Computed values

K₃CrPu₂Te₆ (C2/m, No. 12) | r²SCAN+rVV10 | Cr-projected spin moment magnitude from a calculation with spin-orbit coupling: 3.37 μ_B | Pu-projected spin moment magnitude from a calculation with spin-orbit coupling: 4.77 μ_B | net spin magnetic moment including spin–orbit interaction: 12.74 μB per formula unit
HfMnRu₂ (Fm3̄m, No. 225) | r2SCAN | Mn-projected spin moment magnitude from a calculation with spin-orbit coupling: 3.75 μ_B | Ru-projected spin moment magnitude from a calculation with spin-orbit coupling: 0.25 μ_B
RbMn₂PuBr₈ (P3̄, No. 147) | r²SCAN+U+rVV10 | Mn-projected spin moment magnitude from a calculation with spin-orbit coupling: 4.36 μ_B | Pu-projected spin moment magnitude from a calculation with spin-orbit coupling: 4.65 μ_B
YFeW2O8 (P-1) | r²SCAN+U | Fe-projected spin moment magnitude from a calculation with spin-orbit coupling: 3.34 μ_B
K3TlNp2Se6 (C2/m) | r²SCAN+rVV10 | Np-projected spin moment magnitude from a calculation with spin-orbit coupling: 2.82 μ_B
CuNi₂SbO₆ (R3, No. 146) | r²SCAN+U | Cu-projected spin moment magnitude from a calculation with spin-orbit coupling: 0.96 μ_B | Ni-projected spin moment magnitude from a calculation with spin-orbit coupling: 1.65 μ_B | O-projected spin moment magnitude from a calculation with spin-orbit coupling: 0.16 μ_B
Rb₃Ce₃HfS₈ (R3̄m, No. 166) | r²SCAN+rVV10 | Ce-projected spin moment magnitude from a calculation with spin-orbit coupling: 0.98 μ_B | net spin magnetic moment including spin–orbit interaction: 0.99 μB per formula unit
Y₄FeSn (P1̄, No. 2) | r2SCAN | Fe-projected spin moment magnitude from a calculation with spin-orbit coupling: 2.47 μ_B | net spin magnetic moment including spin–orbit interaction: 0.93 μB per formula unit
AmCl₃ (P6₃/m, No. 176) | r2SCAN | Am-projected spin moment magnitude from a calculation with spin-orbit coupling: 5.64 μ_B | net spin magnetic moment including spin–orbit interaction: 5.83 μB per formula unit
Li2NpSnCl8 (P-1) | r²SCAN+rVV10 | Np-projected spin moment magnitude from a calculation with spin-orbit coupling: 2.71 μ_B | net spin magnetic moment including spin–orbit interaction: 2.87 μB per formula unit
Eu₂YbCoC₄ (C2/m, No. 12) | r2SCAN | Eu-projected spin moment magnitude from a calculation with spin-orbit coupling: 6.59 μ_B | Yb-projected spin moment magnitude from a calculation with spin-orbit coupling: 0.19 μ_B | Co-projected spin moment magnitude from a calculation with spin-orbit coupling: 0.58 μ_B
NpCm2O6 (P-3m1) | r²SCAN+U | Np-projected spin moment magnitude from a calculation with spin-orbit coupling: 1.72 μ_B | size of the spin moment μ_S per curium atom with spin-orbit interaction included: 5.95 μ_B | net spin magnetic moment including spin–orbit interaction: 14.56 μB per formula unit